{"formula": "Sr2Zn4In3Ge", "sg": "C222", "case": "Ga substituting for Zn (site 2 of 3), 1 in 12", "xc": "PBEsol", "substitution energy [eV]": -0.3}